Simulation summary

wurtzite AlN (P63mc), Zn on Al's site next to a vacancy of Al, charge -1, spin 3/2, about Cs symmetry, nucleus: Al with 4 N at 1.83 to 1.90 Å, 3.86 Å from the atom with the most spin, mean of 2 alike
functional: DD-PBE0 on HSE06 geometries
remark: the isotropic part lacks core polarization
isotropic ²⁷Al hyperfine coupling a: -7.68 MHz
axial ²⁷Al hyperfine coupling b (A∥ = a + 2b): 0.43 MHz